Calculated properties

Within r2SCAN+rVV10, the reaction Hf-O + H2S → Hf-SH + H-O of one molecule with one Hf-O bond in amorphous HfSiO4 (at one 2.02 Å bond picked as typical, with the attacked Hf bonded to 6 O, and the leaving O to 3 Hf at angles of 113° and 147° to the bond) (remark: a learned potential made the glass; other bonds change too; includes a lasting rearrangement of the glass) is found to have a ZPVE contribution to the reactant-complex energy (w.r.t. the infinitely separated molecule and glass) of 0.13 eV.
The reaction Ge-Se + HF → Ge-F + H-Se of one molecule with one Ge-Se bond in GeSe (amorphous) (for cleavage of one 2.55 Å bond selected for a low transition-state energy, where the attacked Ge has 2 Se neighbors and the departing Se has 2 Ge neighbors, with an Ge–Se–Ge angle of 107°) was studied in r2SCAN+rVV10 (remark: a learned potential made the glass), where its ZPVE contribution to the reactant-complex energy (w.r.t. the infinitely separated molecule and glass) equals 0.04 eV.